{"formula": "Re3Pt", "sg": "Pm-3m", "xc": "DFT (LDA)", "E_f [eV/atom]": -0.08}